{"formula": "intermetallic Ni₄PdCu₇", "sg": "No. 2", "xc": "r2SCAN", "largest spin moment within a sphere [μB]": 0.44}
{"formula": "La₂MnIr₃Ge₄ (lanthanum manganese iridium germanide)", "sg": "No. 115", "xc": "r2SCAN", "largest spin moment within a sphere [μB]": 3.69}
{"formula": "KCmO₂", "sg": "No. 166", "xc": "r2SCAN", "largest spin moment within a sphere [μB]": 6.40}
{"formula": "TiNbO4", "sg": "P21/c", "xc": "r2SCAN+U", "largest spin moment within a sphere [μB]": 0.66, "best other order less best altermagnet [meV per magnetic atom]": -17}